Calculated properties

Compound; Symmetry; Case; Theory; Result
ReK3H6(110); Fm-3m; 6.0-Å-thick slab; PBEsol+SOC; electron affinity (EA) 2.02 eV
SnPdSe2(11-20); R-3m; 5.9-Å-thick slab; r2SCAN+SOC; specific surface energy 0.40 J/m2
Ga2Pd4ScMg; R-3m; neutral Sc-on-Pd antisite (Sc_Pd) (next to 4 Ga, 3 Mg and 1 Sc), 32 atoms/cell; DFT (PBEsol); near-Fermi-level density of states (DOS, window half-width ≈ 0.4 eV) 0.488 states/eV per atom
RhNiAuIn; F-43m; -; HSE06 hybrid DFT; near-Fermi-level density of states (DOS, window half-width ≈ 0.4 eV) 0.270 states/eV per atom
Zn4Pd4Ba3(100); I-43m; 7.9-Å-thick slab; r2SCAN+SOC; vacuum work function 3.70 eV
Pb3S2I2(110); C2/m; 12.3-Å-thick slab; r2SCAN meta-GGA; specific surface energy 0.22 J/m2
V2MgO6; C2/m; H-for-O substitution (H_O) (2-fold site), 1 of 36 replaced; HSE06 hybrid DFT; "M_tot per cell 1 Bohr magnetons; highest spin moment of any atom 0.759 Bohr magnetons"
Co3Ru; P-3m1; -; HSE06 hybrid DFT; calculated bandgap 0.00 eV
Ga2InPSb2(010); Cm; 8.5-Å-thick slab; HSE06 hybrid DFT; electron affinity (EA) 3.63 eV
Mg3S2Se(100); Immm; 3.7-Å-thick slab; MS-PBEl; specific surface energy 0.55 J/m2
LaAgInGa; F-43m; Cd substituting for In, 12.5% Cd; r2SCAN meta-GGA; "a 7.183 angstrom; average nearest-neighbor distance at the 8-coordinate dopant site 3.081 angstrom; volume change per atom -0.196 %"
Pd2Au; I4/mmm; neutral Au-on-Pd antisite, 27-atom cell; HSE06 hybrid DFT; near-Fermi-level density of states (DOS, window half-width ≈ 0.4 eV) 0.678 states/eV per atom
CrW4V5(110); P4/mmm; 4.3-Å-thick slab; HSE12s; vacuum work function 4.76 eV
Al3Zn2Y3; Cmcm; neutral Al-on-Y antisite (Al_Y) (next to 5 Al, 6 Y and 4 Zn), relative to the pure elements, supercell of 48 atoms; r2SCAN meta-GGA; E_f 1.31 eV
InPt6Mg5(001); Immm; 18.8-Å-thick slab; DFT-LDA; near-Fermi-level density of states (DOS, window half-width ≈ 0.2 eV) 0.314 states/eV per atom
Pt5Cr(010); Cmmm; 17.5-Å-thick slab; MS-PBEl; net magnetization 0.47 Bohr magnetons per atom